Calculated properties

Compound & System & Theory & Remark & Hf 4f7/2 BE shift from the substrate signal [eV] \\
\hline
a-HfO$_{2}$ (6.7 OH/nm²) & surface Hf atom (bonded to 6 O, and to O of the adsorbate; 3.0 Å below the adsorbate-free surface's top heavy atom) beside intact adsorbed SO2, surface concentration Γ = 0.84 nm⁻² & PBEsol ΔSCF on r2SCAN+rVV10 geometries & its lab check passed, but had no case like this; one small patch, and a learned potential made the glass; less sure for a transition metal in a compound & 0.37 \\